Simulation summary

According to PBEsol, a Co_Ni center in NiZrB₄ [Cmmm, #65] (substitution level 1/4) has a substitution energy of -0.46 eV.
At the HSE06 level, a Ba_La center in In₈AuLa₂ [P4/mmm, #123] (substitution level 1/8) shows a substitution energy of 1.09 eV.
According to vdW-DF-cx, an In_Zn center (site 2 of 2) in Zn₃Cd₂S₅ [C2, #5] (substitution level 1/9) (remark: doubtful: it includes the strain energy of another functional's geometry) has a substitution energy of 1.62 eV.
According to HSE06, a Li_Ti center (site 1 of 2) in BTO [C222₁, #20] (substitution level 1/6) (remark: doubtful: it includes the strain energy of another functional's geometry) has a substitution energy of 11.56 eV.